Simulation summary

At the TM level, TiNbMoCu (F-43m, No. 216) shows a density of states within about 0.2 eV of the Fermi energy of 1.000 states/eV per atom and an average band velocity magnitude at EF of 3.345 10⁵ m/s.

At the HSE12s level, LuNi4Ge (F-43m) shows a density of states within about 0.2 eV of the Fermi energy of 0.488 states/eV per atom, an elastic stiffness coefficient c11 of 183.8 GPa, an elastic stiffness coefficient c12 of 140.3 GPa and an elastic stiffness coefficient c44 of -153.4 GPa.

According to SOGGA, TaMoGe2Si2 (C2/m, No. 12) has a density of states within about 0.2 eV of the Fermi energy of 0.275 states/eV per atom.

According to LDA, La2Sc2Ge2N (I4/mmm) has a density of states within about 0.2 eV of the Fermi energy of 0.820 states/eV per atom.

At the LDA level, NbAsS (Immm) shows a density of states within about 0.2 eV of the Fermi energy of 0.809 states/eV per atom.

According to LDA, Al2MoVN4 (P3m1, No. 156) has a density of states within about 0.2 eV of the Fermi energy of 0.303 states/eV per atom.

According to LAK, ZrGa2 (Cmcm, No. 63) has a density of states within about 0.2 eV of the Fermi energy of 0.514 states/eV per atom.

According to r²SCAN, SrAgLiGe2 (I-4m2, No. 119) (fixed SrAgCuGe2 cell) has a density of states within about 0.2 eV of the Fermi energy of 0.332 states/eV per atom.